1. Cs3NaLiAl3TiF18 [Cm, monoclinic]: DFT (r2SCAN) ρ 3.19 g cm⁻³, atomization energy per atom 4.91 eV/atom
2. bismuth cobaltite [Pnma, orthorhombic]: DFT (r2SCAN) ρ 9.63 g cm⁻³, atomization energy per atom 4.31 eV/atom
3. SrLa [Pm-3m, cubic]: DFT (r2SCAN) ρ 4.15 g cm⁻³, atomization energy per atom 2.66 eV/atom, D(EF) 1.72 per eV per atom
4. Cs4NaPbNS3 [P1, triclinic]: DFT (r2SCAN) ρ 4.04 g cm⁻³, E_compound − E_competing phases 56 meV atom⁻¹, atomization energy per atom 3.01 eV/atom
5. Pt3Se2 [Pnnm, orthorhombic]: r2SCAN+rVV10 ρ 13.49 g cm⁻³, E_compound − E_competing phases 20 meV atom⁻¹, atomization energy per atom 5.06 eV/atom, D(EF) 0.34 per eV per atom
6. NiCu6Sn [Pmmn, orthorhombic]: DFT (r2SCAN) ρ 9.08 g cm⁻³, E_compound − E_competing phases 15 meV atom⁻¹, atomization energy per atom 3.95 eV/atom, D(EF) 0.33 per eV per atom
7. MnAlSi2 [Cmcm, orthorhombic]: DFT (r2SCAN) ρ 4.50 g cm⁻³, E_compound − E_competing phases 85 meV atom⁻¹, atomization energy per atom 4.19 eV/atom, D(EF) 0.03 per eV per atom
8. ruthenium trioxide [P21/c, monoclinic]: HSE06+D3 ρ 5.60 g cm⁻³
9. Fe9(OH)27·5H2O [P1, triclinic]: r2SCAN+U+rVV10 ρ 2.82 g cm⁻³, E_compound − E_competing phases 46 meV atom⁻¹
10. LaNb3Ga2B4 [C2/m, monoclinic]: DFT (r2SCAN) ρ 6.72 g cm⁻³, E_compound − E_competing phases 122 meV atom⁻¹, atomization energy per atom 6.08 eV/atom, D(EF) 0.55 per eV per atom
11. Sb4As2Te3 [P-1, triclinic]: r2SCAN+rVV10 ρ 6.21 g cm⁻³, E_compound − E_competing phases 9 meV atom⁻¹, atomization energy per atom 2.82 eV/atom, D(EF) 0.04 per eV per atom
12. Sr3Co2Rh2 [Immm, orthorhombic]: DFT (r2SCAN) ρ 5.69 g cm⁻³, atomization energy per atom 3.71 eV/atom, D(EF) 0.432 per eV per atom
13. LiCoBr2F [C2/m, monoclinic]: r2SCAN+U ρ 4.17 g cm⁻³, E_compound − E_competing phases 25 meV atom⁻¹
14. Au2RuSe3 [P1, triclinic]: r2SCAN+rVV10 ρ 9.81 g cm⁻³, E_compound − E_competing phases 67 meV atom⁻¹, atomization energy per atom 3.98 eV/atom, D(EF) 0.11 per eV per atom
15. Sr2CoO4 [P21/c]: DFT (r2SCAN) ρ 4.75 g cm⁻³, E_compound − E_competing phases -8 meV atom⁻¹, atomization energy per atom 5.12 eV/atom
16. Fe4CoNiPd2Al8 [I4/mmm, tetragonal]: DFT (r2SCAN) ρ 6.33 g cm⁻³, E_compound − E_competing phases 32 meV atom⁻¹, atomization energy per atom 4.54 eV/atom, D(EF) 0.27 per eV per atom